Calculated properties

Compound	Symmetry	System	Method	Remark	log₁₀ K_pair at 100 °C (dilute-limit equilibrium ratio of pair concentration to the product of isolated-solute concentrations, all per host atom)	log₁₀ K_pair at 400 °C (dilute-limit equilibrium ratio of pair concentration to the product of isolated-solute concentrations, all per host atom)
cubic Mo	Im-3m, #229	C_i-H_i defect pair, supercell, N_sites = 108	RPBE on rescaled r2SCAN geometries	not checked against measurements; the interaction reaches far, so further shells and periodic images may matter; only an order of magnitude, with no vibrational entropy	1.8	1.3
Al	Fm-3m	W-N pair (W on Al's site and interstitial N), 108-site supercell	RPBE on rescaled r2SCAN geometries	not checked against measurements; the interaction reaches far, so further shells and periodic images may matter; may not be converged with the k-mesh; only an order of magnitude, with no vibrational entropy	2.4	1.8
cubic Cu	Fm-3m, #225	substitutional Rh-F pair (both on Cu sites), supercell, N_sites = 108	PBEsol on rescaled r2SCAN geometries	not checked against measurements; only an order of magnitude, with no vibrational entropy	0.5	0.4
W	Im-3m	C-O pair (interstitial C and interstitial O), 108-site supercell	RPBE on rescaled r2SCAN geometries	not checked against measurements; the interaction reaches far, so further shells and periodic images may matter; only an order of magnitude, with no vibrational entropy	7.1	4.0